C40 TiSi2 [P6222], (0001) surface, 8.7 Å film | DFT-PBEsol | density of states within about 0.2 eV of the Fermi level 0.490 states/eV per atom
In3Ga2Te3Se2(100) [I4/mmm, tetragonal], d_slab = 6.2 Å | DFT-HSE06 | density of states within about 0.2 eV of the Fermi level 0.328 states/eV per atom
Au3In2Sn(010) [P2_1/m, monoclinic], d_slab = 5.8 Å | DFT-HSE06 | density of states within about 0.2 eV of the Fermi level 0.307 states/eV per atom
TiRu3RhAl3 [P4mm, tetragonal] | SG4 (remark: doubtful) | density of states within about 0.2 eV of the Fermi level 0.594 states/eV per atom